Task: estimate the PBE result for trigonal molybdenum titanium nitride MoTi2N3 in P-3m1 (remark: doubtful).
Answer: mean distance from the Mo site to its 6 nearest neighbours 2.186 Å

Task: estimate the r2SCAN+rVV10 result for monoclinic molybdenum tin sulfide MoSnS4 in P2/m.
Answer: mean distance from the Mo site to its 6 nearest neighbours 2.430 Å

Task: estimate the PBEsol result for monoclinic vanadium molybdenum telluride VMoTe4 in P2/m.
Answer: mean distance from the Mo site to its 6 nearest neighbours 2.714 Å